First-principles data

clean Si(001)-(2×1) surface with rebonded SB step edges, reaction SnH4(g) → SnH3* + H* (dissociative adsorption) at the two atoms of the upper terrace's last dimer (bare Si and bare Si), surface cell area 4.73 nm² by r2SCAN+rVV10 (remark: the steps were kept buckled, though a level form with spins is lower in some methods) -> length of the new Sn-Si bond in the product 2.57 Å, length of the new H-Si bond in the product 1.49 Å